Computed values

CHNH2* dissociation to CNH2* + H* on the CoSi(100) surface exposing both Co and Si
functional: optB88-vdW//rev-vdW-DF2
remark: the same calculation in rev-vdW-DF2 missed its lab check
activation barrier relative to the adsorbed reactant: 0.93 eV

a-TiO2 slab with 4.1 surface OH per nm², reaction O-[C4H12NSi]* + MoCl5 → O-MoCl4* + [C4H12NSi]Cl* at a full inhibitor layer of bis(dimethylamino)dimethylsilane (bound by SiMe2(NMe2)2 + H* → SiC4H12N* + C2H7N; 2.0 per nm²), less one molecule per cell,, 1.46 nm² cell
functional: rev-vdW-DF2//r2SCAN+rVV10
remark: not checked against measurements; one patch of a glass that a learned potential made
reaction energy with the products still adsorbed, referenced to the separated reactants: -0.66 eV

Si nitride Si-N bond cleavage by F⁻ (Si(OH)2F-NHSiH3 cluster, water as solvent), 3 further explicit waters, etchant at 1 mol/L, associative path
functional: PBE0-D3(BJ)/SMD//B3LYP-D4
remark: this method missed its lab check
G(product complex) − G(separated reactants) at 25 °C: -16.8 kJ mol⁻¹

Y-doped wurtzite AlN with Y on 16.7% of cation sites, (0001) film at -3% biaxial strain, one quasi-random Al40Y8N48 cell, uniform polarization reversal through the layered hexagonal structure
functional: r²SCAN
Psp (half the switching charge along c): 136.1 μC/cm²

Se–Re pair (neutral atoms, isolated), lowest electronic state found, relative to the separate atoms
functional: scalar-relativistic Hartree-Fock
remark: not checked against measurements; lacks spin-orbit coupling, which matters here
pair potential V(r) at r = 1.6 Å: 14.26 eV
pair potential V(r) at r = 1.8 Å: 4.373 eV
pair potential V(r) at r = 2 Å: 0.313 eV
pair potential V(r) at r = 2.2 Å: -1.023 eV

gaseous AgCl, name: silver monochloride
functional: CCSD(T)//ωB97X-D3(BJ)
remark: not checked against measurements
adiabatic ionization energy: 9.92 eV
electron affinity at the fixed neutral geometry: 1.47 eV
adiabatic EA: 1.55 eV
anion vertical detachment energy: 1.69 eV

SiHF2* → SiHF* + F* on Rh(111)
functional: rev-vdW-DF2
Si-F bond length in the transition state (breaking bond): 2.48 angstrom
imaginary frequency of the transition state (magnitude, rigid slab): 180 cm^-1
q_ads(TS), net Bader charge: 0.06 e
ΔE_ZPE‡ for the forward reaction: -0.05 eV

amorphous InGaZnO4, O atom (neighbours Zn at 1.97 Å (which has 4 O), Zn at 2.05 Å (4 O), Zn at 2.06 Å (5 O), In at 2.09 Å (5 O)), defect-free, quenched sample 1, 1 eV broadening, energy scale calibrated to ZnO's measured peak
functional: r2SCAN with half a core hole
remark: not checked against measurements; a learned potential made the glass
oxygen K-edge photoabsorption cross section at peak 1 of 3: 1.19 Mb
absolute height of the 2nd of 3 peaks in the oxygen K-edge absorption spectrum: 1.14 Mb
O K-edge XANES peak cross-section (peak 3 of 3): 0.52 Mb